DFT results

* MoNb2Se2Te4 (space group P3m1, no. 156): MS-B86bl density of states within about 0.4 eV of the Fermi energy 0.625 states/eV per atom
* AlCr3Nb2 (space group R-3m, no. 166), neutral niobium-on-aluminum antisite defect, 24-atom supercell, elemental reference states: r²SCAN-L (remark: doubtful: it includes the strain energy of another functional's geometry) formation energy E_f 1.71 eV
* MoTi2C2Si (space group P6_3mc, no. 186), neutral silicon-on-carbon antisite defect (next to 3 Mo and 3 Ti), cell size N_atoms = 48: DFT-r2SCAN average outward movement of the atoms coordinating the defect site 0.182 angstrom, largest host-atom relaxation distance 0.222 angstrom
* Sc2ZrIr9 (space group P4/mmm), neutral N interstitial, 24-atom cell, from the pure elements: DFT-PBEsol formation energy E_f 0.64 eV
* ZrHf3O (space group Pm-3m, no. 221), sulfur dopant on an oxygen site, 1 in every 8 substituted: DFT (LDA) density of states within about 0.4 eV of the Fermi energy 0.786 states/eV per atom
* Cr2Ti2C3N (space group R-3m, no. 166): DFT-r2SCAN density of states within about 0.4 eV of the Fermi energy 0.520 states/eV per atom
* Ni2Pt4Fe3 (space group C2/m, no. 12): DFT-HSE06 density of states within about 0.2 eV of the Fermi energy 0.290 states/eV per atom, spin polarization P close to the Fermi level -23.39 %, largest single-site spin moment (m_max) 3.661 μB
* Ba4TeI4 (space group C2/m, no. 12): MACE-MPA-0 (machine-learned potential) ΔEf -1.70 eV atom⁻¹
* In2CuAsSe2 (100) surface (space group I-4m2, no. 119), thickness t = 8.4 Å: r²SCAN+D4 surface energy γ 0.58 J/m²
* Al4Cu3AgLa2 (space group P-4m2, no. 115), neutral lanthanum-on-aluminum antisite defect (site 1 of 3), 30-atom supercell, elemental reference states: r²SCAN+SOC formation energy E_f 1.72 eV
* CaO4Cl2 (space group Ccce, no. 68), 2D form, N = 2 layers: DFT (LDA) electron band mass 0.66 m_e
* Zn4Cd12S4AsSe11 (space group P3m1, no. 156): WC (remark: doubtful: the moment doesn't fit the electron count, so bands are partly filled on this k-mesh) largest single-site spin moment (m_max) 0.219 μB
* Ca3ScNBiSb (space group C2/c, no. 15): DFT-PBEsol density of states within about 0.4 eV of the Fermi energy 0.083 states/eV per atom, formation energy referenced to the Immm phases of Ca3ScNSb2 and Ca3ScNBi2 1.265 meV atom⁻¹
* CuNiNb6 (100) surface (space group I4/mmm, no. 139), thickness t = 9.3 Å: DFT-HSE06 work function 4.35 eV
* SrLaTi2O6 (space group Pmn21), C substituting for O (site 3 of 4), 1 in 24: MACE-MPA-0 (machine-learned potential) ΔE_sub 6.18 eV
* Li2Rb2SiO4 (space group P-1, no. 2): DFT-PBEsol ΔEf -2.28 eV atom⁻¹